According to r²SCAN, RuZrNbN2 in R3m has a density of states within about 0.2 eV of the Fermi energy of 0.541 states/eV per atom.

At the r²SCAN level, Co4Ag3 in R-3m (on the lattice of Co4Cu3) shows a density of states within about 0.2 eV of the Fermi energy of 0.416 states/eV per atom, a degree of spin polarisation around EF of -45.16 % and a max. atomic spin moment ms of 1.805 μB.

According to rSCAN, NaCl-type indium monophosphide (under 1 GPa pressure) has a density of states within about 0.2 eV of the Fermi energy of 0.494 states/eV per atom and an average vF of 7.186 10⁵ m/s.

At the rVV10 level, monoclinic TaPt2Se3Te3 in Cm, no. 8 (under 4 GPa pressure) shows a density of states within about 0.2 eV of the Fermi energy of 0.511 states/eV per atom.

At the vdW-DF-cx level, tetragonal Sc5Pt4Sn in P4/mmm, no. 123 (+0.8% strain applied along the [100] axis) shows a density of states within about 0.2 eV of the Fermi energy of 0.644 states/eV per atom.

At the PBEsol+SOC level, OsAl2B2 in P4/mbm (on the lattice of FeAl2B2) shows a density of states within about 0.2 eV of the Fermi energy of 0.242 states/eV per atom.

At the GGA-PBEsol level, trigonal Y3Zn2Ga in P-3m1, no. 164 shows a density of states within about 0.2 eV of the Fermi energy of 0.918 states/eV per atom, a polycrystalline shear modulus in the Voigt-Reuss-Hill approximation of 39.12 GPa, an E_Hill of 98.82 GPa, an elastic constant C11 of 133.0 GPa, an elastic constant C12 of 43.86 GPa and an elastic constant C13 of 32.81 GPa.

According to LDA, rhombohedral SbGaSeTe2 in R3m, no. 160 (under 1 GPa pressure) has a density of states within about 0.2 eV of the Fermi energy of 0.219 states/eV per atom.

According to rev-vdW-DF2, TaWS3Se in R3m has a density of states within about 0.2 eV of the Fermi energy of 0.436 states/eV per atom.

At the r²SCAN level, CrB-type vanadium monoboride (under uniaxial strain of -4.5% in the [010] direction, other dimensions fixed) shows a density of states within about 0.2 eV of the Fermi energy of 0.267 states/eV per atom, an average vF of 3.915 10⁵ m/s, an energy difference ΔE with respect to the unstrained lattice of 43.56 meV per atom and a uniaxial stress (tension positive) of -36.23 GPa.

According to PBEsol+SOC, hexagonal Ta4Co3 in P6/mmm, no. 191 has a density of states within about 0.2 eV of the Fermi energy of 0.976 states/eV per atom.

According to GGA-PBEsol, rhombohedral Hf2Zr2N3 in R3m, no. 160 (+0.8% strain applied along the [0001] axis) has a density of states within about 0.2 eV of the Fermi energy of 0.633 states/eV per atom, an energy difference ΔE with respect to the unstrained lattice of 0.786 meV per atom and a uniaxial stress (tension positive) of 2.563 GPa.

At the HSE level, orthorhombic MnFePdNi5 in Amm2, no. 38 shows a density of states within about 0.2 eV of the Fermi energy of 0.168 states/eV per atom, a degree of spin polarisation around EF of 16.03 % and a max. atomic spin moment ms of 4.033 μB.

At the LDA+U level, HoNiBi in F-43m shows a density of states within about 0.2 eV of the Fermi energy of 2.386 states/eV per atom, an average vF of 1.204 10⁵ m/s, a degree of spin polarisation around EF of -68.42 % and a max. atomic spin moment ms of 3.354 μB.

At the optB88-vdW level, hexagonal TiAgGa in P6_3/mmc, no. 194 (biaxially strained by +1.5% in the (0001) plane) shows a density of states within about 0.2 eV of the Fermi energy of 0.911 states/eV per atom.

At the GGA-PBEsol level, tetragonal Mn2Fe3Pd2Ni3 in P4/mmm, no. 123 (at the lattice parameters of Mn2Fe3Co2Ni3) shows a density of states within about 0.2 eV of the Fermi energy of 1.143 states/eV per atom, a degree of spin polarisation around EF of 21.73 % and a max. atomic spin moment ms of 2.438 μB.

At the GGA-PBEsol level, rhombohedral chromium diboride in R-3m, no. 166 shows a density of states within about 0.2 eV of the Fermi energy of 0.409 states/eV per atom.

At the HSE level, tetragonal W2NbAl5 in I4/mmm, no. 139 shows a density of states within about 0.2 eV of the Fermi energy of 0.377 states/eV per atom.

At the GGA-PBEsol level, cubic triuranium silicide shows a density of states within about 0.2 eV of the Fermi energy of 2.029 states/eV per atom and an average vF of 1.733 10⁵ m/s.

At the HSE level, B2 CoFe in Pm-3m (+3% biaxial strain in the (110) plane) shows a density of states within about 0.2 eV of the Fermi energy of 0.152 states/eV per atom, a degree of spin polarisation around EF of 53.50 % and a max. atomic spin moment ms of 3.327 μB. In the lab, unstrained CoFe (Pm-3m) shows an ordered moment of 2.9 μB (for Fe, ordered alloy, neutron diffraction and magnetometer).

At the LDA level, monoclinic Ti3PtSi4 in Pm, no. 6 (+1.5% strain applied along the [001] axis) shows a density of states within about 0.2 eV of the Fermi energy of 0.617 states/eV per atom.

At the GGA-PBEsol level, monoclinic Ni3AgSn3 in Cm, no. 8 (at the lattice parameters of Ni3CuSn3) shows a density of states within about 0.2 eV of the Fermi energy of 0.506 states/eV per atom.

At the LDA level, SrNiO2 in P4/mmm shows a density of states within about 0.2 eV of the Fermi energy of 0.803 states/eV per atom, an average vF of 2.200 10⁵ m/s, a degree of spin polarisation around EF of -49.22 % and a max. atomic spin moment ms of 0.359 μB.

According to WC, Zr4AlSiC2 in P-6m2 (on the lattice of Zr4GaSiC2) has a density of states within about 0.2 eV of the Fermi energy of 0.371 states/eV per atom.

At the GGA-PBEsol level, Pd5Ag2Te in I4mm shows a density of states within about 0.2 eV of the Fermi energy of 0.483 states/eV per atom.

At the HSE level, trigonal V2MoSe4Te2 in P3m1, no. 156 (at the lattice parameters of Ta2MoSe4Te2) shows a density of states within about 0.2 eV of the Fermi energy of 0.199 states/eV per atom, a degree of spin polarisation around EF of 60.06 % and a max. atomic spin moment ms of 1.371 μB.

According to HSE, MnFe2Co4Pt2 in P3m1 (+1% biaxial strain in the (0001) plane) (remark: doubtful: the cells may be in different spin or electronic states, so their differences needn't come from the stated change) has a density of states within about 0.2 eV of the Fermi energy of 0.310 states/eV per atom, a degree of spin polarisation around EF of -20.51 % and a max. atomic spin moment ms of 3.720 μB.

At the r²SCAN level, tetragonal Ta2Cd in I4/mmm, no. 139 shows a density of states within about 0.2 eV of the Fermi energy of 1.016 states/eV per atom and an average vF of 3.450 10⁵ m/s.

According to HSE, rhombohedral MnNi2Al4 in R-3m, no. 166 has a density of states within about 0.2 eV of the Fermi energy of 0.222 states/eV per atom, a degree of spin polarisation around EF of 37.21 % and a max. atomic spin moment ms of 3.694 μB.

According to GGA-PBEsol, rhombohedral HfPd4Al3 in R-3m, no. 166 (biaxially strained by -1% in the (0001) plane) has a density of states within about 0.2 eV of the Fermi energy of 0.493 states/eV per atom, an energy difference ΔE with respect to the unstrained lattice of 2.073 meV per atom and a mean in-plane stress σ∥ (positive = tensile) of -2.072 GPa.

According to HSE12s, A15 Nb3Pt in Pm-3n (-2% biaxial strain in the (110) plane) has a density of states within about 0.2 eV of the Fermi energy of 0.998 states/eV per atom, an energy difference ΔE with respect to the unstrained lattice of 16.13 meV per atom and a mean in-plane stress σ∥ (positive = tensile) of -7.669 GPa.

According to TM, tetragonal Pd6SbTe2 in I4mm, no. 107 has a density of states within about 0.2 eV of the Fermi energy of 0.531 states/eV per atom.